Relaxed structures from a DFT study of these cases:
- W on Ga's site with added H near the interface of amorphous Al2O3 on β-Ga2O3(-201)
- W on Ga's site near the interface of amorphous Al2O3 on β-Ga2O3(-201)

They can include metastable forms and reference structures, such as a clean host or a free molecule. Learned potentials proposed many of the starting structures, and made any amorphous part.

A periodic cell (Al48Ga59HO162W, charge +4), relaxed in HSE06:
271
Lattice="10.5862 0 0 0.3246 10.5813 0 0 0 25.3893" pbc="T T T"
Al 0.454 9.924 0.04
Ga 5.972 8.685 0.146
Ga 3.68 6.652 0.22
Ga 7.827 0.145 0.445
Ga 9.882 2.24 0.377
Ga 1.688 4.226 0.46
O 3.377 4.852 0.804
O 5.449 6.943 0.776
O 7.609 9.073 1.037
O 0.991 2.659 1.091
O 0.403 5.51 1.069
O 4.762 9.951 1.106
O 9.589 0.464 1.186
O 3.888 1.907 1.249
O 6.215 4.013 1.156
O 8.402 6.135 1.159
O 6.654 1.435 1.262
O 2.616 7.685 1.282
O 10.491 8.486 1.306
O 1.847 10.422 1.316
O 8.831 3.379 1.421
Ga 6.465 5.884 1.998
Ga 4.347 3.761 2.072
Ga 2.088 1.595 2.233
Ga 1.046 7.179 2.225
Ga 8.703 8.016 2.177
Ga 3.217 9.27 2.151
Ga 5.076 0.793 2.412
Ga 7.281 2.902 2.471
Ga 9.395 4.942 2.461
Ga 10.857 10.104 2.626
O 4.95 5.306 3.108
O 7.131 7.351 3.138
O 2.776 3.211 3.155
O 3.33 0.376 3.294
O 5.524 2.518 3.333
O 9.914 6.707 3.251
O 7.691 4.629 3.357
O 2.079 6.037 3.436
O 4.29 8.191 3.421
O 1.502 8.822 3.394
O 9.272 9.44 3.448
O 0.639 1.069 3.487
O 6.459 10.258 3.512
O 8.328 1.774 3.609
O 10.53 3.94 3.582
Ga 3.798 6.491 3.92
Ga 1.672 4.358 4.046
Ga 6.001 8.529 3.974
Ga 7.808 0.099 4.118
Ga 10.021 2.266 4.114
Ga 3.239 0.49 5.134
Ga 9.8 6.862 5.104
Ga 5.431 2.622 5.175
Ga 7.619 4.742 5.189
Ga 1.422 8.932 5.215
O 4.923 0.951 5.739
O 7.108 3.078 5.783
O 9.304 5.207 5.76
O 0.877 7.276 5.764
O 3.089 9.421 5.774
O 1.544 4.478 5.933
O 6.469 5.925 5.95
O 3.706 6.582 5.857
O 8.655 8.026 5.937
O 5.897 8.681 5.875
O 7.723 0.243 5.974
O 2.123 1.69 5.963
O 9.92 2.382 5.981
O 4.289 3.808 5.962
O 10.844 10.14 5.975
Ga 0.542 1.125 6.918
Ga 2.733 3.224 6.927
Ga 4.914 5.359 6.896
Ga 1.952 6.215 6.921
Ga 7.096 7.471 6.902
Ga 4.147 8.314 6.9
Ga 9.263 9.577 6.918
Ga 6.303 10.45 6.931
Ga 8.163 2.005 6.981
Ga 10.354 4.129 6.962
O 9.364 0.767 7.977
O 6.615 1.402 8.013
O 0.985 2.897 7.979
O 8.811 3.538 8.026
O 3.168 5.007 7.973
O 0.421 5.641 8.042
O 5.324 7.09 7.954
O 2.574 7.743 7.978
O 7.493 9.204 7.96
O 4.774 9.846 7.964
O 1.569 0.09 8.194
O 3.763 2.194 8.24
O 8.104 6.425 8.222
O 10.274 8.538 8.195
O 5.935 4.317 8.253
Ga 1.399 8.978 8.63
Ga 3.29 0.474 8.654
Ga 5.475 2.613 8.729
Ga 7.649 4.737 8.737
Ga 9.808 6.853 8.694
Ga 9.249 0.894 9.807
Ga 0.87 2.995 9.806
Ga 3.147 5.042 9.785
Ga 5.279 7.208 9.786
Ga 7.395 9.352 9.794
O 0.345 1.343 10.413
O 2.564 3.425 10.43
O 6.931 7.68 10.433
O 9.067 9.809 10.398
O 3.176 0.55 10.548
O 4.784 5.554 10.463
O 1.291 9.059 10.519
O 9.759 6.977 10.609
O 4.114 8.37 10.607
O 6.251 10.542 10.616
O 8.12 2.078 10.667
O 5.355 2.758 10.653
O 10.338 4.162 10.704
O 7.619 4.867 10.653
O 2.142 6.058 11.037
Ga 3.607 2.205 11.457
Ga 2.506 7.957 11.487
Ga 1.389 0.239 11.569
Ga 6.568 1.466 11.634
Ga 5.94 4.497 11.559
Ga 0.231 5.747 11.612
Ga 10.104 8.754 11.597
Ga 4.716 9.923 11.591
Ga 8.774 3.576 11.665
Ga 7.967 6.645 11.683
O 2.077 1.793 12.557
O 4.119 4.046 12.594
O 0.836 7.488 12.564
O 2.909 9.576 12.591
O 10.764 10.241 12.604
O 4.752 1.139 12.662
O 6.972 3.278 12.721
O 6.409 6.032 12.694
O 8.613 8.158 12.682
O 9.211 5.426 12.775
O 5.778 8.92 12.847
O 7.6 0.422 12.857
O 9.779 2.522 12.942
O 1.266 4.617 12.967
O 3.615 6.918 12.965
W 2.965 5.24 13.145
Ga 9.293 0.815 13.427
Ga 0.898 2.806 13.449
Ga 5.374 7.297 13.513
H 1.109 7.752 13.493
Ga 7.457 9.35 13.457
Al 2.657 9.661 14.393
Al 4.642 1.081 14.462
Al 6.919 3.287 14.526
Al 9.126 5.504 14.584
O 1.868 8.172 14.836
O 6.255 1.678 14.905
O 3.127 5.014 14.872
O 4.359 10.041 14.91
O 1.36 0.408 14.967
O 8.563 3.865 15.043
O 9.02 0.976 15.25
O 5.695 4.443 15.192
O 3.597 2.282 15.298
O 0.998 3.096 15.286
O 10.759 5.869 15.301
O 7.946 6.63 15.327
O 7.214 9.451 15.306
O 5.3 7.319 15.353
Al 0.567 7.57 15.781
O 9.835 8.746 15.79
Al 1.973 1.684 15.943
Al 6.376 5.987 15.92
Al 4.167 3.807 16.06
Al 7.109 0.694 16.194
Al 5.399 9.065 16.224
Al 9.364 2.686 16.306
Al 1.076 4.61 16.311
Al 8.216 8.226 16.449
Al 10.199 10.421 16.499
O 5.478 0.196 16.994
O 7.7 2.374 16.95
O 10.479 1.495 17.157
O 2.649 4.348 17.19
O 10.278 4.06 17.263
O 1.185 7.218 17.411
O 6.617 8.147 17.409
O 3.834 9.184 17.375
O 8.533 10.381 17.38
O 6.725 5.241 17.453
O 1.009 9.796 17.524
O 2.525 1.243 17.584
O 4.965 3.475 17.67
O 9.049 7.084 17.741
Al 2.251 8.6 17.874
Al 4.002 0.279 17.958
Al 6.806 3.384 18.133
Al 0.95 0.786 18.395
Al 7.968 5.871 18.465
Al 3.687 4.186 18.676
Al 10.506 7.322 18.745
Al 7.706 0.535 18.995
Al 10.051 4.051 19.011
O 8.302 4.205 19.021
O 6.532 1.892 19.177
Al 6.577 8.292 19.199
O 4.084 5.601 19.634
O 10.597 5.706 19.578
O 2.259 8.095 19.584
O 4.285 0.494 19.695
O 0.441 2.818 19.799
O 7.383 6.803 19.809
O 4.907 8.389 19.768
O 7.518 9.616 19.808
O 9.126 0.701 19.938
O 3.372 2.993 19.93
O 10.287 8.583 19.919
O 1.143 0.211 19.986
Al 3.65 7.212 20.194
Al 5.122 2.096 20.308
Al 1.879 3.076 20.845
O 5.738 3.722 20.934
Al 1.211 9.152 20.9
Al 4.378 9.763 20.851
Al 10.499 1.253 21.001
Al 9.027 9.596 20.964
Al 4.978 5.283 21.374
Al 0.264 5.817 21.355
Al 7.927 6.486 21.488
O 1.592 4.654 21.674
O 9.189 5.22 21.841
O 4.065 6.843 21.838
O 2.884 9.436 21.798
O 10.575 10.208 21.943
O 5.36 1.47 21.974
O 1.526 1.833 21.976
O 0.913 7.337 21.95
O 8.639 8.016 21.954
O 6.351 6.21 22.14
O 5.513 9.325 22.115
O 9.471 2.2 22.256
O 8.124 10.556 22.346
O 4.221 4.359 22.741
Al 6.135 0.072 22.779
Al 5.565 3.118 22.786
Al 8.855 3.714 22.938
Al 5.462 7.649 22.876
Al 2.598 4.745 23.184
Al 9.219 0.659 23.284
O 7.154 3.675 23.479
Al 3.094 9.412 23.597
Al 1.716 1.716 23.709
Al 0.98 7.377 23.712
Al 8.618 8.286 23.718
O 6.908 7.968 24
O 3.039 0.535 24.112
O 2.019 3.404 24.16
O 2.176 6.137 24.19
O 9.871 7.031 24.215
O 4.247 8.151 24.202
O 1.508 8.952 24.257
O 0.216 1.019 24.368
O 5.25 2.404 24.416
O 9.727 4.153 24.41
O 9.4 9.724 24.42
O 6.185 10.495 24.52
O 8.254 1.668 24.686
Al 4.475 0.959 25.162
Al 6.799 2.861 25.154
Al 9.592 5.659 25.295

A periodic cell (Al48Ga59HO162W, charge +3, net moment 1 μB), relaxed in HSE06:
271
Lattice="10.5862 0 0 0.3246 10.5813 0 0 0 25.3893" pbc="T T T"
Al 0.459 9.917 0.038
Ga 5.977 8.678 0.143
Ga 3.683 6.649 0.225
Ga 7.827 0.14 0.44
Ga 9.881 2.235 0.374
Ga 1.69 4.224 0.457
O 3.378 4.85 0.806
O 5.453 6.937 0.777
O 7.612 9.069 1.038
O 0.991 2.655 1.083
O 0.406 5.508 1.066
O 4.766 9.95 1.105
O 9.59 0.459 1.182
O 3.889 1.905 1.247
O 6.212 4.011 1.159
O 8.405 6.131 1.155
O 6.657 1.433 1.262
O 2.616 7.686 1.281
O 10.493 8.484 1.305
O 1.849 10.42 1.314
O 8.82 3.378 1.409
Ga 6.463 5.88 2.007
Ga 4.346 3.759 2.075
Ga 2.086 1.594 2.232
Ga 1.046 7.181 2.23
Ga 8.702 8.015 2.181
Ga 3.217 9.27 2.155
Ga 5.073 0.791 2.417
Ga 7.277 2.899 2.475
Ga 9.389 4.943 2.461
Ga 10.854 10.104 2.626
O 2.769 3.212 3.148
O 4.945 5.306 3.11
O 7.129 7.351 3.141
O 9.908 6.709 3.25
O 3.326 0.379 3.294
O 5.519 2.518 3.332
O 7.682 4.631 3.352
O 2.079 6.034 3.427
O 4.292 8.187 3.415
O 1.498 8.825 3.396
O 9.269 9.442 3.447
O 0.634 1.072 3.481
O 6.46 10.254 3.508
O 8.329 1.768 3.602
O 10.526 3.933 3.568
Ga 3.794 6.492 3.929
Ga 1.666 4.358 4.046
Ga 5.997 8.529 3.985
Ga 7.805 0.098 4.129
Ga 10.017 2.265 4.122
Ga 3.226 0.503 5.139
Ga 9.784 6.872 5.109
Ga 5.417 2.629 5.178
Ga 7.598 4.754 5.19
Ga 1.409 8.942 5.223
O 4.915 0.954 5.728
O 9.29 5.209 5.739
O 0.867 7.279 5.748
O 7.099 3.081 5.767
O 3.083 9.428 5.759
O 4.272 3.819 5.944
O 1.527 4.482 5.923
O 6.45 5.939 5.946
O 3.695 6.592 5.852
O 8.639 8.038 5.94
O 5.886 8.691 5.879
O 7.712 0.25 5.979
O 2.104 1.703 5.955
O 9.904 2.387 5.981
O 10.829 10.151 5.978
Ga 0.531 1.136 6.932
Ga 2.718 3.238 6.93
Ga 4.892 5.367 6.902
Ga 1.935 6.223 6.923
Ga 7.08 7.48 6.916
Ga 4.131 8.33 6.908
Ga 9.25 9.586 6.936
Ga 6.287 10.464 6.944
Ga 8.144 2.016 6.989
Ga 10.331 4.138 6.96
O 9.348 0.778 7.984
O 6.592 1.421 8.006
O 0.961 2.904 7.973
O 8.784 3.555 8.016
O 3.151 5.009 7.957
O 0.391 5.652 8.011
O 5.307 7.106 7.956
O 2.556 7.765 7.953
O 7.478 9.218 7.969
O 4.752 9.867 7.965
O 1.563 0.095 8.195
O 3.748 2.199 8.223
O 5.918 4.322 8.235
O 8.093 6.428 8.215
O 10.268 8.54 8.197
Ga 3.276 0.492 8.69
Ga 5.449 2.627 8.743
Ga 9.795 6.857 8.713
Ga 1.39 8.985 8.654
Ga 7.622 4.749 8.751
Ga 9.23 0.91 9.82
Ga 0.846 3.01 9.806
Ga 3.085 5.083 9.785
Ga 5.249 7.225 9.797
Ga 7.372 9.363 9.812
O 0.33 1.357 10.415
O 2.533 3.445 10.42
O 4.738 5.574 10.448
O 6.909 7.688 10.432
O 9.051 9.821 10.4
O 1.281 9.098 10.531
O 3.159 0.596 10.575
O 5.334 2.761 10.645
O 9.719 6.986 10.612
O 4.096 8.404 10.611
O 6.226 10.557 10.621
O 8.097 2.096 10.665
O 10.305 4.183 10.68
O 7.563 4.878 10.652
O 1.989 6.209 10.754
Ga 3.579 2.284 11.526
Ga 2.492 7.926 11.479
Ga 1.38 0.244 11.574
Ga 6.534 1.494 11.632
Ga 5.851 4.512 11.589
Ga 0.274 5.759 11.581
Ga 10.095 8.76 11.6
Ga 4.685 9.957 11.615
Ga 8.735 3.621 11.657
Ga 7.959 6.642 11.68
O 0.82 7.495 12.548
O 2.045 1.776 12.606
O 4.111 4 12.59
O 2.886 9.58 12.612
O 10.74 10.262 12.606
O 4.733 1.154 12.689
O 6.935 3.294 12.718
O 6.397 6.044 12.695
O 8.595 8.17 12.67
O 9.201 5.423 12.763
O 7.563 0.446 12.857
O 9.743 2.558 12.911
O 1.32 4.62 12.912
O 5.758 8.942 12.853
O 3.613 6.889 12.965
Ga 9.26 0.853 13.382
Ga 0.862 2.866 13.4
W 2.997 5.218 13.364
Ga 7.444 9.358 13.441
Ga 5.353 7.311 13.498
H 1.108 7.721 13.477
Al 2.643 9.632 14.413
Al 4.62 1.108 14.493
Al 6.862 3.333 14.514
Al 9.104 5.513 14.577
O 1.908 8.115 14.839
O 6.237 1.72 14.946
O 4.331 10.065 14.931
O 8.51 3.879 15.05
O 1.244 0.272 15.116
O 9.053 0.995 15.218
O 5.615 4.481 15.194
O 2.876 5.008 15.174
O 3.525 2.264 15.336
O 0.913 3.047 15.256
O 10.741 5.852 15.271
O 7.947 6.653 15.321
O 5.301 7.348 15.346
O 7.223 9.481 15.287
O 9.895 8.741 15.723
Al 0.582 7.522 15.759
Al 6.381 6.018 15.917
Al 1.873 1.653 16.002
Al 4.102 3.795 16.118
Al 7.167 0.691 16.165
Al 1.182 4.614 16.247
Al 5.423 9.069 16.214
Al 9.43 2.701 16.262
Al 10.399 10.417 16.321
Al 8.272 8.336 16.481
O 5.516 0.19 16.998
O 7.796 2.32 16.999
O 10.59 1.487 17.108
O 10.336 4.07 17.222
O 2.609 4.204 17.344
O 8.595 10.307 17.315
O 6.763 5.229 17.428
O 1.223 7.181 17.392
O 6.643 8.149 17.398
O 3.876 9.156 17.383
O 2.541 1.184 17.608
O 1.024 9.742 17.559
O 5.002 3.461 17.692
O 9.088 7.12 17.731
Al 2.291 8.561 17.855
Al 4.033 0.261 17.956
Al 6.86 3.368 18.125
Al 0.961 0.727 18.409
Al 8.012 5.879 18.424
Al 3.722 4.13 18.729
Al 10.55 7.329 18.731
Al 7.761 0.52 18.923
Al 10.11 4.057 18.963
O 8.356 4.216 18.995
O 6.58 1.879 19.182
Al 6.605 8.285 19.183
O 10.631 5.711 19.568
O 2.288 8.069 19.577
O 4.332 0.467 19.697
O 4.117 5.569 19.663
O 0.462 2.82 19.804
O 7.414 6.792 19.783
O 4.939 8.359 19.776
O 7.556 9.612 19.774
O 9.168 0.689 19.899
O 10.317 8.57 19.929
O 1.172 0.2 20.011
O 3.423 2.95 19.993
Al 3.675 7.186 20.197
Al 5.174 2.069 20.315
Al 1.899 3.058 20.849
Al 4.401 9.74 20.845
Al 1.231 9.142 20.901
Al 9.047 9.591 20.942
Al 10.511 1.252 20.994
O 5.78 3.705 20.956
Al 0.288 5.806 21.34
Al 5.008 5.267 21.379
Al 7.951 6.478 21.461
O 1.619 4.645 21.672
O 9.212 5.215 21.837
O 4.084 6.83 21.848
O 2.905 9.419 21.8
O 8.651 8.01 21.942
O 10.582 10.206 21.941
O 5.385 1.457 21.987
O 1.526 1.828 21.987
O 0.932 7.324 21.952
O 6.379 6.208 22.127
O 5.532 9.312 22.115
O 9.473 2.192 22.251
O 8.139 10.544 22.334
Al 6.154 0.058 22.78
Al 5.587 3.107 22.79
O 4.248 4.355 22.754
Al 8.868 3.712 22.93
Al 5.48 7.637 22.872
Al 2.621 4.74 23.182
Al 9.231 0.648 23.275
O 7.171 3.676 23.491
Al 3.107 9.406 23.597
Al 1.725 1.711 23.716
Al 0.992 7.368 23.711
Al 8.629 8.278 23.704
O 6.922 7.959 24
O 3.05 0.529 24.114
O 2.035 3.4 24.16
O 2.191 6.131 24.192
O 9.882 7.025 24.212
O 4.263 8.149 24.204
O 1.518 8.945 24.255
O 0.223 1.011 24.368
O 5.265 2.397 24.422
O 9.741 4.148 24.406
O 9.407 9.715 24.415
O 6.199 10.486 24.522
O 8.26 1.658 24.682
Al 4.488 0.954 25.165
Al 6.812 2.861 25.162
Al 9.597 5.654 25.293

A periodic cell (Al48Ga59HO162W, charge +2, net moment 2 μB), relaxed in HSE06:
271
Lattice="10.5862 0 0 0.3246 10.5813 0 0 0 25.3893" pbc="T T T"
Al 0.457 9.913 0.04
Ga 5.976 8.677 0.143
Ga 3.68 6.65 0.227
Ga 7.827 0.138 0.444
Ga 9.878 2.232 0.375
Ga 1.688 4.224 0.459
O 3.378 4.849 0.805
O 5.453 6.935 0.775
O 7.612 9.066 1.036
O 0.991 2.652 1.08
O 0.404 5.507 1.065
O 4.765 9.95 1.107
O 9.589 0.456 1.183
O 3.887 1.903 1.248
O 6.21 4.01 1.16
O 8.404 6.131 1.156
O 6.655 1.432 1.263
O 2.615 7.688 1.282
O 10.494 8.483 1.306
O 1.848 10.418 1.315
O 8.818 3.378 1.407
Ga 6.462 5.881 2.011
Ga 4.346 3.76 2.078
Ga 2.086 1.595 2.235
Ga 1.047 7.184 2.239
Ga 8.702 8.015 2.185
Ga 3.217 9.271 2.163
Ga 5.072 0.792 2.424
Ga 7.277 2.899 2.48
Ga 9.388 4.944 2.465
Ga 10.855 10.105 2.63
O 2.767 3.216 3.143
O 4.944 5.308 3.108
O 7.128 7.354 3.14
O 3.325 0.381 3.296
O 5.518 2.52 3.332
O 9.908 6.711 3.252
O 7.681 4.633 3.352
O 2.084 6.031 3.421
O 4.299 8.185 3.409
O 1.5 8.827 3.4
O 9.268 9.443 3.444
O 0.632 1.075 3.478
O 6.466 10.252 3.503
O 8.334 1.765 3.597
O 10.53 3.93 3.56
Ga 3.796 6.494 3.938
Ga 5.999 8.53 3.996
Ga 7.806 0.098 4.138
Ga 10.018 2.266 4.131
Ga 1.667 4.359 4.052
Ga 3.228 0.512 5.148
Ga 9.786 6.876 5.119
Ga 5.418 2.637 5.184
Ga 7.597 4.76 5.196
Ga 1.414 8.947 5.234
O 4.924 0.955 5.714
O 9.295 5.206 5.726
O 0.876 7.277 5.735
O 3.094 9.429 5.744
O 7.107 3.081 5.754
O 3.701 6.598 5.85
O 4.271 3.83 5.936
O 1.528 4.486 5.921
O 6.452 5.949 5.945
O 8.641 8.045 5.94
O 5.893 8.697 5.882
O 7.718 0.251 5.982
O 2.102 1.714 5.95
O 9.905 2.39 5.983
O 10.831 10.157 5.978
Ga 0.535 1.141 6.946
Ga 2.719 3.248 6.939
Ga 4.893 5.376 6.911
Ga 1.935 6.231 6.932
Ga 7.087 7.485 6.932
Ga 4.136 8.343 6.917
Ga 8.148 2.022 6.996
Ga 10.329 4.144 6.968
Ga 9.258 9.587 6.953
Ga 6.291 10.472 6.951
O 2.557 7.781 7.934
O 9.354 0.78 7.988
O 6.592 1.433 7.991
O 0.96 2.909 7.976
O 8.778 3.566 8.01
O 3.154 5.018 7.953
O 0.386 5.659 7.996
O 5.314 7.117 7.96
O 7.485 9.223 7.975
O 4.751 9.887 7.955
O 1.575 0.092 8.186
O 3.756 2.202 8.205
O 5.926 4.326 8.22
O 8.11 6.429 8.215
O 10.283 8.531 8.199
Ga 3.279 0.505 8.711
Ga 5.451 2.636 8.746
Ga 1.4 8.987 8.68
Ga 7.621 4.758 8.768
Ga 9.809 6.854 8.755
Ga 9.247 0.912 9.832
Ga 0.85 3.03 9.819
Ga 3.067 5.117 9.795
Ga 5.249 7.241 9.811
Ga 7.386 9.362 9.826
O 0.347 1.366 10.408
O 2.538 3.469 10.409
O 4.733 5.585 10.441
O 6.918 7.686 10.435
O 9.068 9.819 10.398
O 1.294 9.123 10.543
O 3.165 0.636 10.584
O 5.36 2.754 10.624
O 1.934 6.288 10.633
O 9.722 6.98 10.637
O 4.101 8.461 10.566
O 6.242 10.572 10.605
O 8.115 2.107 10.656
O 10.306 4.205 10.679
O 7.551 4.883 10.657
Ga 2.518 7.927 11.474
Ga 1.391 0.276 11.601
Ga 6.549 1.507 11.622
Ga 3.585 2.333 11.564
Ga 5.834 4.507 11.607
Ga 0.331 5.757 11.623
Ga 10.114 8.762 11.613
Ga 4.689 9.994 11.608
Ga 8.739 3.641 11.666
Ga 7.965 6.639 11.701
O 0.824 7.517 12.542
O 2.034 1.822 12.619
O 4.197 3.91 12.584
O 2.891 9.617 12.618
O 10.744 10.281 12.608
O 4.744 1.139 12.69
O 6.958 3.288 12.714
O 6.373 6.059 12.702
O 8.601 8.182 12.673
O 9.171 5.423 12.774
O 5.773 8.976 12.832
O 7.582 0.465 12.852
O 9.761 2.589 12.904
O 3.6 6.965 12.852
O 1.319 4.733 12.961
Ga 9.28 0.89 13.374
Ga 0.88 2.996 13.369
W 3.156 5.225 13.419
Ga 7.456 9.377 13.43
Ga 5.309 7.356 13.454
H 1.125 7.701 13.471
Al 2.647 9.606 14.414
Al 4.619 1.097 14.49
Al 6.844 3.329 14.503
Al 9.094 5.5 14.586
O 1.93 8.086 14.858
O 4.333 10.051 14.935
O 6.235 1.715 14.952
O 1.229 0.217 15.146
O 8.485 3.868 15.059
O 9.058 0.983 15.214
O 5.583 4.475 15.179
O 2.804 4.883 15.246
O 0.847 2.994 15.255
O 10.712 5.834 15.3
O 7.938 6.65 15.323
O 5.291 7.353 15.316
O 7.228 9.48 15.278
O 3.513 2.224 15.351
O 9.907 8.72 15.716
Al 0.589 7.488 15.756
Al 6.361 6.013 15.884
Al 1.856 1.63 15.991
Al 4.05 3.782 16.127
Al 7.182 0.677 16.153
Al 9.45 2.683 16.243
Al 1.192 4.571 16.226
Al 5.425 9.058 16.2
Al 10.437 10.395 16.286
Al 8.275 8.33 16.468
O 5.523 0.175 17.001
O 7.812 2.291 17.013
O 10.591 1.456 17.116
O 10.328 4.048 17.219
O 8.592 10.28 17.308
O 2.554 4.141 17.421
O 6.752 5.221 17.401
O 1.223 7.163 17.4
O 6.638 8.137 17.386
O 3.884 9.134 17.385
O 2.54 1.152 17.602
O 1.024 9.708 17.567
O 4.989 3.457 17.692
O 9.08 7.12 17.732
Al 2.298 8.534 17.844
Al 4.037 0.244 17.947
Al 6.855 3.36 18.104
Al 0.97 0.691 18.395
Al 7.996 5.875 18.4
Al 3.71 4.109 18.742
Al 10.543 7.325 18.721
Al 7.754 0.517 18.898
Al 10.1 4.055 18.95
O 8.342 4.219 18.987
O 6.571 1.878 19.181
Al 6.602 8.28 19.166
O 10.62 5.709 19.568
O 2.295 8.07 19.58
O 4.33 0.455 19.694
O 4.115 5.552 19.676
O 0.435 2.83 19.832
O 7.403 6.784 19.771
O 4.942 8.345 19.78
O 7.546 9.609 19.767
O 9.143 0.681 19.909
O 10.315 8.565 19.928
O 1.157 0.206 20.012
O 3.426 2.935 20.021
Al 3.675 7.175 20.196
Al 5.171 2.061 20.316
Al 4.396 9.728 20.838
Al 1.888 3.053 20.852
Al 1.225 9.143 20.893
Al 9.038 9.594 20.929
Al 10.495 1.258 20.984
O 5.78 3.696 20.973
Al 0.282 5.8 21.334
Al 5.005 5.259 21.382
Al 7.946 6.473 21.445
O 1.617 4.644 21.675
O 9.205 5.212 21.838
O 2.899 9.419 21.798
O 4.079 6.825 21.853
O 8.644 8.005 21.933
O 10.575 10.205 21.939
O 5.382 1.45 21.991
O 1.516 1.825 21.992
O 0.927 7.317 21.952
O 6.377 6.206 22.124
O 5.522 9.308 22.118
O 9.46 2.187 22.256
O 8.132 10.53 22.342
Al 6.147 0.051 22.78
Al 5.583 3.103 22.793
O 4.249 4.357 22.766
Al 8.862 3.712 22.93
Al 5.477 7.633 22.87
Al 2.618 4.74 23.183
Al 9.229 0.64 23.272
O 7.167 3.673 23.499
Al 3.104 9.403 23.593
Al 1.721 1.708 23.717
Al 0.986 7.365 23.708
Al 8.625 8.279 23.692
O 6.918 7.958 23.998
O 3.046 0.525 24.117
O 2.033 3.399 24.162
O 2.185 6.129 24.194
O 9.876 7.024 24.211
O 4.259 8.146 24.205
O 1.516 8.941 24.254
O 0.22 1.008 24.37
O 5.263 2.391 24.425
O 9.737 4.148 24.405
O 9.407 9.71 24.416
O 6.193 10.481 24.523
O 8.257 1.652 24.685
Al 4.484 0.949 25.169
Al 6.809 2.856 25.167
Al 9.595 5.654 25.293
